Simulation summary

With PBEsol+D3(BJ), we obtain for tetragonal BaO2 [I4/mmm] a computed Eg^dir of 2.114 eV. Calculations on orthorhombic B3N2P [Imm2] (+1.6% uniaxial strain along [100], other dimensions held) with mBJ yield an electron band mass of 0.38 m0. With r2SCAN, we obtain for orthorhombic divanadium hydride [C222] (-2.4% biaxial strain in the (100) plane, other dimensions held) a mean nearest-neighbour distance of 1.742 angstrom, a shortest V–X distance (X in the first shell) of 1.742 angstrom and a first-shell V bond distance (max.) of 1.742 angstrom. Calculations on trigonal In3GaTe2Se2 [P3m1] (+1.6% biaxial strain in the (0001) plane) with PBE+D3(BJ) yield a lattice constant a of 4.185 angstrom, a length of lattice vector c of 16.53 angstrom, a D_calc of 5.480 g/cc, a mean nearest-neighbour distance of 2.722 angstrom, a shortest In–X distance (X in the first shell) of 2.642 angstrom and a first-shell In bond distance (max.) of 2.830 angstrom. With MACE-MPA-0 (machine-learned potential), we obtain for WZ aluminum arsenide a bulk modulus of 86 GPa. Experiment gives AlAs (zincblende, F-43m) a bulk modulus of 77 GPa. With MACE-MPA-0 (machine-learned potential), we obtain for monoclinic Ca2Br3Cl [Pm] (-1.2% uniaxial strain along [001]) an energy relative to the unstrained structure of -0.086 meV atom⁻¹ and a σ_uniaxial (tensile > 0) of -0.016 GPa. Calculations on orthorhombic BaCaHf2O6 [Pmm2] with MACE-MPA-0 (machine-learned potential) yield a volume of 14.5 Å³/atom. With r2SCAN, we obtain for hexagonal Pd4GeSi [P-6m2] a density of states N(E) averaged over approximately EF ± 0.2 eV of 0.460 states/eV per atom. With PBE+U, we obtain for cubic GdIr4Sn12 [Im-3] a lattice constant a of 9.484 angstrom. With optB88-vdW, we obtain for Al3Ga3N4Sb2 [Amm2] (remark: doubtful: it includes the strain energy of another functional's geometry) a formation energy from the elements of -0.36 eV atom⁻¹. Calculations on Li2PdI6 [I4/mmm] with r2SCAN yield a volume of 36.3 Å³/atom. With optB88-vdW, we obtain for InScPI [P4mm] (at 4.5 GPa) a volume of 23.8 Å³/atom. With PBE, we obtain for cubic barium zirconate a computed bandgap of 3.15 eV. In the lab, BaZrO3 (Pm-3m) shows a band gap of 5.33 eV (cubic perovskite). With rigid-ion Morse (force field), we obtain for GeSi3O8 [C2] (-1% biaxial strain in the (001) plane) a volume of 14.1 Å³/atom. With LAK, we obtain for tetragonal Pb2ZrNbO6 [P4/mmm] (+3% uniaxial strain along [110], other dimensions held) a density of states N(E) averaged over approximately EF ± 0.2 eV of 0.352 states/eV per atom. With SevenNet-l3i5 (machine-learned potential), we obtain for Zr3TiO8 [Amm2] (-0.5% uniaxial strain along [100]) a volume of 11.4 Å³/atom. With PBEsol, we obtain for tetragonal Be12V [I4/mmm] (-1% biaxial strain in the (001) plane) an out-of-plane strain ε⊥ for the (001) orientation of 0.344 %. Calculations on rhombohedral YSc4In2N7 [R3m] (-3% biaxial strain in the (11-20) plane) with PBEsol yield an out-of-plane strain ε⊥ for the (11-20) orientation of 1.849 %. Calculations on Co3Ni5Ge2Si2 [P3m1] with r2SCAN yield a volume of 10.9 Å³/atom. Calculations on tetragonal sodium tantalate [P4/mbm] with PBEsol yield a D_calc of 7.012 g/cc, a mean nearest-neighbour distance of 2.086 angstrom, a lattice constant a of 5.491 angstrom, a length of lattice vector c of 3.958 angstrom and a ⟨dNN⟩ (Na site, 4-fold coordination) of 2.513 angstrom. Experiment gives it a = 5.508, c = 3.882 Å (tetragonal perovskite, powder, sol-gel, 50 nm crystallites, X-ray diffraction). Experiment gives NaTaO3 (Pnma) a density of 7.127 g/cm³ (single crystal). With PET-MAD-S 1.6 (machine-learned potential), we obtain for monoclinic VWN [Cm] a shear modulus (VRH average) of 98.92 GPa, an E_VRH of 266.2 GPa, a VRH Poisson's ratio of 0.346, a polycrystalline longitudinal elastic wave velocity vl of 5.845 km/s, a speed of sound (shear waves, polycrystal) of 2.839 km/s and a ΘD (elastic) of 424.2 K. With GFN1-xTB (tight binding), we obtain for orthorhombic SnGe [Pmna] (+0.5% biaxial strain in the (001) plane) a volume of 28.4 Å³/atom. With r2SCAN, we obtain for rhombohedral KLiTa2O6 [R3] (+1.5% biaxial strain in the (0001) plane) a volume of 12.7 Å³/atom. Calculations on orthorhombic PVO4 [Cmcm] (spins alternating (001) planes) with LAK (remark: doubtful: it includes the strain energy of another functional's geometry) yield an energy relative to the solution obtained from ferromagnetic initial spins of 8.20 meV per V atom. Calculations on cubic indium monosulfide [Fm-3m] with MACE-MPA-0 (machine-learned potential) yield a bulk modulus of 53 GPa. With LDA, we obtain for monoclinic Bi4S3Te3 [Cm] (+2.4% biaxial strain in the (100) plane, other dimensions held) an electron band mass of 0.32 m0. With PET-MAD-S 1.6 (machine-learned potential), we obtain for trigonal GaAlBAs3 [P3m1] a softest optical mode frequency at q = 0 (negative if unstable) of 47.32 cm^-1. With rev-vdW-DF2, we obtain for rhombohedral Li2Co3F8 [R-3m] a lattice constant a of 5.904 angstrom, a length of lattice vector c of 14.89 angstrom, a D_calc of 3.797 g/cc, a mean nearest-neighbour distance of 2.004 angstrom, a shortest Co–X distance (X in the first shell) of 2.033 angstrom and a first-shell Co bond distance (max.) of 2.037 angstrom. With PBE, we obtain for Ag2TiMoO6 [P4/mmm] a C44 of 56.17 GPa, a VRH Poisson's ratio of 0.313, a polycrystalline longitudinal elastic wave velocity vl of 6.645 km/s, a speed of sound (shear waves, polycrystal) of 3.470 km/s and a ΘD (elastic) of 505.1 K. Calculations on Ge3Si [P-6m2] (-2% uniaxial strain along [0001]) with GFN1-xTB (tight binding) (remark: without LO-TO splitting) yield a highest optical phonon frequency at Γ of 389 cm^-1. With r2SCAN, we obtain for tetragonal KMgSb [P4/nmm] (on the lattice of KMgBi) a computed Eg^dir of 1.660 eV. Calculations on LiC12 [P6/mmm] with PBE+D3(BJ) yield a volume of 8.6 Å³/atom.